{"formula": "tetragonal Mn2RuAl2Ga", "sg": "I4mm, No. 107", "xc": "PBEsol", "formation energy [eV per atom]": -0.29}
{"formula": "tetragonal WAg8", "sg": "I4/mmm, No. 139", "xc": "LDA", "remark": "doubtful: it includes the strain energy of another functional's geometry", "formation energy [eV per atom]": 0.33}
{"formula": "Pb2MgSnS4", "sg": "Pmm2", "xc": "SCAN+rVV10", "remark": "doubtful: it includes the strain energy of another functional's geometry", "formation energy [eV per atom]": -0.79}
{"formula": "tetragonal KMgBN2", "sg": "I-4m2, No. 119", "xc": "PBEsol", "formation energy [eV per atom]": -0.40}